crystal & symmetry & case & theory & remark & surface energy γ [J/m^2] \\
\hline
Cu3Sn (111) surface & Pm-3m, no. 221 & 11.0 Å film & MS-B86bl & doubtful: it includes the strain energy of another functional's geometry & 0.76 \\
YSc2Ni3 (110) surface & P4/mmm, no. 123 & 9.0 Å film & DFT-LDA & doubtful: it includes the strain energy of another functional's geometry & 1.38 \\
CaIrP (110) surface & I41md, no. 109 & 11.7 Å film & HSE06 hybrid DFT & doubtful: it includes the strain energy of another functional's geometry & 1.06 \\
La3Pt2CuIn3 & P-62m & (10-10) surface, 6.7 Å film & r2SCAN+SOC & doubtful: it includes the strain energy of another functional's geometry & 1.17 \\
Au8InSn2 (100) surface & C2/m, no. 12 & 22.1 Å film & vdW-DF3-opt1 & doubtful: it includes the strain energy of another functional's geometry & 0.69 \\
Sc5Ru4Ga (101) surface & P4/mmm, no. 123 & 9.4 Å film & vdW-DF2 & doubtful: it includes the strain energy of another functional's geometry & 1.72 \\
MnRu2As (110) surface & Fm-3m, no. 225 & 4.2 Å film & PET-OMat-S (machine-learned potential) & - & 1.48 \\
Ca2Pd3Sb & P63/mmc & (10-10) surface, 9.7 Å film & HSE06 hybrid DFT & doubtful: it includes the strain energy of another functional's geometry & 0.92 \\